Simulation summary

| formula | system | theory | remark | result |
|---|---|---|---|---|
| a free-standing (110) film of 8 cation layers cut from polar orthorhombic (Pca21) HfO2 | polar axis c, at -1.5% biaxial strain, bare | r²SCAN+rVV10 | not checked against measurements; the k-mesh can miss a band edge | mean electron affinity χ of the two faces, referenced to the bulk conduction band minimum 1.18 eV |
| free-standing (101) slab of polar orthorhombic (Pca21) ZrO2 with 6 cation layers | c-axis polarization, 1×2 surface periodicity, positive face gaining and negative face losing 1 O²⁻ per 74 Å² | HSE06 on r²SCAN+rVV10 geometries | not checked against measurements; the k-mesh can miss a band edge | χ (bulk CBM, P⁺ surface) 2.08 eV; electron affinity χ of the negatively poled surface, referenced to the bulk conduction band minimum 1.75 eV |
| isolated TiO2(101) slab of 4 cation layers cleaved from bulk anatase (I41/amd) | (2×1) cell, 2 HF(ads)/39 Å² on each side | r²SCAN+rVV10 | not checked against measurements; sensitive to the arrangement of H; the k-mesh can miss a band edge | mean electron affinity χ of the two faces, referenced to the bulk conduction band minimum 5.30 eV |
| a free-standing (010) film of 4 cation layers cut from polar orthorhombic (Pca21) Hf0.5Zr0.5O2 | polar axis c, Hf and Zr in alternate planes, bare | one-shot HSE06 on r²SCAN+rVV10 orbitals and geometries | not checked against measurements; the k-mesh can miss a band edge | mean electron affinity χ of the two faces, referenced to the bulk conduction band minimum 2.67 eV |